Calculated properties

With r2SCAN, we obtain for Cu2CdO4 in I41/a a calculated Kane energy parameter of the lowest vertical band-to-band transition of 0.00 eV.
Calculations on Ti2SnO6 in P-31m (gap: G0W0, wavelength: 800, thickness: 500) with r²SCAN+rVV10 yield a calculated Kane energy parameter of the lowest vertical band-to-band transition of 0.03 eV.
Calculations on CoTi2O5 in Cmcm with r²SCAN+U yield a calculated Kane energy parameter of the lowest vertical band-to-band transition of 0.00 eV, a calculated absorption onset relative to the band gap of 0.43 eV, a birefringence Δn at 589 nm of 0.157 and an optical constant n at 589 nm of 2.46.
With r2SCAN, we obtain for monoclinic LuYO$_{2}$(O$_{2}$) in Cm (gap: HSE06, wavelength: 589, thickness: 500) a calculated Kane energy parameter of the lowest vertical band-to-band transition of 0.14 eV.
With r2SCAN, we obtain for chalcopyrite ZnSnP2 in I-42d a calculated Kane energy parameter of the lowest vertical band-to-band transition of 12.60 eV.
With r2SCAN, we obtain for orthorhombic Al$_{2}$Mo$_{3}$O$_{12}$ a calculated Kane energy parameter of the lowest vertical band-to-band transition of 0.04 eV.
Calculations on orthorhombic Al$_{2}$GeO$_{4}$ in Ama2 (gap: HSE06, wavelength: 589, thickness: 500) with r2SCAN yield a calculated Kane energy parameter of the lowest vertical band-to-band transition of 2.04 eV.
Calculations on trigonal K$_{3}$Lu(PO$_{4}$)$_{2}$ in P$\bar{3}$ (gap: HSE06, wavelength: 589, thickness: 500) with r2SCAN yield a calculated Kane energy parameter of the lowest vertical band-to-band transition of 0.00 eV.
Calculations on In3GaO6 in R-3 with r²SCAN+rVV10 yield a calculated Kane energy parameter of the lowest vertical band-to-band transition of 0.00 eV.
Calculations on alpha-As$_{2}$Te$_{3}$ in C2/m with r²SCAN+rVV10 yield a calculated Kane energy parameter of the lowest vertical band-to-band transition of 2.27 eV.
With r2SCAN, we obtain for orthorhombic TeO$_{2}$ in P2$_{1}$2$_{1}$2$_{1}$ a calculated Kane energy parameter of the lowest vertical band-to-band transition of 1.30 eV.
Calculations on orthorhombic barium zinc antimonide (Ba$_{2}$ZnSb$_{2}$) in Ibam with r²SCAN+rVV10 yield a calculated Kane energy parameter of the lowest vertical band-to-band transition of 0.00 eV.
Calculations on rhombohedral YSb$_{3}$Te$_{6}$ in R3m with r²SCAN+D4 yield a calculated Kane energy parameter of the lowest vertical band-to-band transition of 0.58 eV.
With r2SCAN, we obtain for ferroelectric LiTaO$_{3}$ (gap: HSE06, wavelength: 589, thickness: 500) a calculated Kane energy parameter of the lowest vertical band-to-band transition of 0.44 eV.
Calculations on tetragonal thallium magnesium tin telluride (Tl$_{2}$MgSnTe$_{4}$) in I$\bar{4}$2m with r²SCAN+rVV10 yield a calculated Kane energy parameter of the lowest vertical band-to-band transition of 0.00 eV.
Calculations on orthorhombic Mg$_{2}$GeSiN$_{4}$ in Pmn2$_{1}$ with r²SCAN+rVV10 yield a calculated Kane energy parameter of the lowest vertical band-to-band transition of 0.00 eV.
Calculations on In2V2O7 in C2/m (gap: HSE06, wavelength: 589, thickness: 500) with r²SCAN+U yield a calculated Kane energy parameter of the lowest vertical band-to-band transition of 0.46 eV.
With r2SCAN, we obtain for spinel ZnIn2O4 in Fd-3m a calculated Kane energy parameter of the lowest vertical band-to-band transition of 0.00 eV.
With r2SCAN, we obtain for Na5AsS4Br2 in Amm2 a calculated Kane energy parameter of the lowest vertical band-to-band transition of 0.00 eV.
Calculations on Zn5SeS4 in I-4 with r2SCAN yield a calculated Kane energy parameter of the lowest vertical band-to-band transition of 11.54 eV.
With r2SCAN, we obtain for LiBiSi2O6 in C2/c a calculated Kane energy parameter of the lowest vertical band-to-band transition of 1.33 eV.
With r2SCAN, we obtain for Cd2SiO4 in R-3 (gap: HSE06, wavelength: 589, thickness: 500) a calculated Kane energy parameter of the lowest vertical band-to-band transition of 0.00 eV.
Calculations on monoclinic Bi$_{3}$AsSe$_{3}$ in P2$_{1}$/m with r2SCAN yield a calculated Kane energy parameter of the lowest vertical band-to-band transition of 1.70 eV.
Calculations on In4Sb2S9 in P-3c1 with r²SCAN+rVV10 yield a calculated Kane energy parameter of the lowest vertical band-to-band transition of 0.11 eV.
Calculations on orthorhombic LaGaO$_{3}$ with r2SCAN yield a calculated Kane energy parameter of the lowest vertical band-to-band transition of 2.29 eV.
With r2SCAN, we obtain for tetragonal copper beryllium gallium selenide (CuBe$_{2}$GaSe$_{4}$) in I$\bar{4}$ a calculated Kane energy parameter of the lowest vertical band-to-band transition of 2.03 eV.
With r2SCAN, we obtain for Na3Mg2SbS6 in C2/m (gap: HSE06, wavelength: 225, thickness: 500) a calculated Kane energy parameter of the lowest vertical band-to-band transition of 0.00 eV.
Calculations on monoclinic Cu$_{2}$CoSiO$_{5}$ in C2/m with r²SCAN+U yield a calculated Kane energy parameter of the lowest vertical band-to-band transition of 0.04 eV, a calculated absorption onset relative to the band gap of 0.23 eV, a birefringence Δn at 589 nm of 0.165 and an optical constant n at 589 nm of 2.23.
With r2SCAN, we obtain for tetragonal Tl$_{2}$CdGeTe$_{4}$ in I$\bar{4}$2m (gap: HSE06, wavelength: 589, thickness: 500) a calculated Kane energy parameter of the lowest vertical band-to-band transition of 0.00 eV.
With r²SCAN+rVV10, we obtain for fluorite CaF$_{2}$ a calculated Kane energy parameter of the lowest vertical band-to-band transition of 7.93 eV and a calculated absorption onset relative to the band gap of 0.27 eV.
With r2SCAN, we obtain for hexagonal indium aluminum oxide (InAlO$_{3}$) in P6$_{3}$/mmc a calculated Kane energy parameter of the lowest vertical band-to-band transition of 3.08 eV.
With r²SCAN+rVV10, we obtain for tetragonal Ga$_{2}$SiTe in I$\bar{4}$2d a calculated Kane energy parameter of the lowest vertical band-to-band transition of 0.00 eV.